DFT results

HSE gives tetragonal Sc2PS (P4/mmm, tetragonal) (remark: doubtful: it includes the strain energy of another functional's geometry) an E_mix (ref. ScS and ScP, both Fm-3m) of -69.81 meV atom⁻¹.